## MgV<sub>2</sub>O<sub>4</sub> [#1]
hybrid DFT (HSE06) results
computed minimum vertical gap between the valence and conduction bands: 2.47 eV